| formula | symmetry | system | method | result |
|---|---|---|---|---|
| ordered Mg$_{0.5}$Zn$_{0.5}$O | No. 8 | +1.5% axial strain in the [100] direction | DFT (PBE) | a-axis lattice constant 12.05 Å; lattice constant b 3.289 Å; lattice parameter c 5.676 Å; volumetric mass density 4.095 g/cm^3; mean distance to the closest neighbouring atom 1.991 Å; minimum first-shell distance around O 1.984 Å |
| SnGe9 | Imm2 | - | DFT (PBEsol) | a-axis lattice constant 4.081 Å; lattice constant b 20.41 Å; lattice parameter c 5.770 Å; volumetric mass density 5.338 g/cm^3; mean distance to the closest neighbouring atom 2.477 Å; minimum first-shell distance around Ge 2.462 Å |
| lithium thiophosphate (Li$_3$PS$_4$) | No. 121 | - | DFT (PBEsol) | a-axis lattice constant 5.547 Å; lattice parameter c 9.959 Å; volumetric mass density 1.952 g/cm^3; mean distance to the closest neighbouring atom 2.194 Å; minimum first-shell distance around P 2.054 Å; longest P bond length in the first coordination shell 2.054 Å |
| AgIn | No. 123 | - | DFT (PBEsol) | a-axis lattice constant 3.077 Å; lattice parameter c 4.185 Å; volumetric mass density 9.335 g/cm^3; mean distance to the closest neighbouring atom 3.018 Å; minimum first-shell distance around Ag 3.018 Å; longest Ag bond length in the first coordination shell 3.077 Å |